First-principles data

| compound | space group | method | remark | result |
|---|---|---|---|---|
| NaTl$_3$Np$_2$S$_6$ | C2/m | r²SCAN+rVV10 | - | size of the spin moment per neptunium atom with spin-orbit interaction included 2.69 μB |
| antifluorite Li2Se | Fm-3m | r²SCAN | - | bandgap pressure coefficient α$_P$ -20.6 meV/GPa; theoretical band-gap deformation potential dE_g/d ln V 0.73 eV; theoretical direct-gap volume deformation potential a$_V$ -4.60 eV; bulk modulus B 35.3 GPa |
| Fe$_3$Ni | R$\bar{3}$m | r²SCAN | - | Fe–Fe nearest-neighbor distance 2.46 Å; shortest Fe–Ni bond length 2.46 Å |
| Rb$_2$Zn$_2$Te$_2$S | C2/m | r²SCAN+rVV10 | - | theoretical minimum direct band gap 2.13 eV; theoretical E$_g$ (with SOC) 1.74 eV |
| Fe(NH$_3$)$_2$PO$_4$ | Pnma | HSE06 | - | theoretical minimum direct band gap 4.08 eV |
| CaCo$_2$ZnGe$_2$ | P$\bar{3}$m1 | r²SCAN | - | average volume of calcium atoms by Bader partitioning 14.0 Å³; average volume of cobalt atoms by Bader partitioning 14.2 Å³; average volume of zinc atoms by Bader partitioning 11.4 Å³; average volume of germanium atoms by Bader partitioning 21.4 Å³ |
| Y2PdAu3Al4 | P-4m2 | r²SCAN | - | unscreened Drude plasma frequency ħω_p 5.09 eV; lowest unscreened intraband plasma energy over electric-field directions 3.80 eV; position of the lowest plasmon resonance 12.60 eV; Q$_{LSP}$ (−ε′/ε″) at 633 nm 0.57; solar absorptance of an opaque sample 36 %; daylight transmittance of a 10 nm film 41 % |
| C9H17Cl4N3O5Pt | P-1 | r²SCAN+rVV10 | - | theoretical E$_{gap}$ 2.44 eV |
| Hf$_2$TiRu | P4/mmm | r²SCAN | metallic, and in good metals electrons carry most of the heat | ratio of bulk to shear moduli (K/G) 2.06; longitudinal speed of sound 4.47 km s⁻¹; S-wave velocity V$_S$ 2.42 km s⁻¹; mean sound speed 2.70 km s⁻¹; Debye temperature (Θ$_D$) 305 K; glass limit of κ$_{lat}$ 0.74 W/m·K |
| Ti$_2$Pd$_2$Zn$_3$ | C2/m | r²SCAN | - | unscreened Drude plasma frequency ħω_p 2.57 eV; position of the lowest plasmon resonance 13.09 eV; Q$_{LSP}$ (−ε′/ε″) at 633 nm 0.08; solar absorptance of an opaque sample 45 %; daylight transmittance of a 10 nm film 26 %; bandwidth of hyperbolic dispersion 0.00 eV |
| AgSb | Cmcm | r²SCAN+rVV10 | - | mean Bader charge on silver atoms -0.02 e; mean Bader charge on antimony atoms 0.02 e |
| FeV6Sb3O24 | R3 | r²SCAN+U | - | theoretical direct-gap volume deformation potential a$_V$ -1.47 eV; d ln M/d ln V 0.00; bulk modulus B 33.6 GPa |
| BaHoFe$_2$O$_5$ | Pmma | r²SCAN+U | - | total magnetic moment without the 4f contribution 0.00 μB per formula unit |
| Sc$_4$PTe$_3$ | Cmmm | r²SCAN | - | ρλ along the worst axis 42.9 ×10⁻¹⁶ Ω m² |
| BaAu$_2$In | Pnma | r²SCAN | - | g(E$_F$) 0.30 per eV per atom |
| ZnSc6Se3S2 | C2/m | r²SCAN | - | ε$_2$ at 0.5 eV excluding the intraband (Drude) term 28; ε$_2$ at 0.75 eV excluding the intraband (Drude) term 20; ε$_2$ at 1 eV excluding the intraband (Drude) term 23; ε$_2$ at 1.25 eV excluding the intraband (Drude) term 21; ε$_2$ at 1.5 eV excluding the intraband (Drude) term 16; ε$_2$ at 2 eV excluding the intraband (Drude) term 9.2 |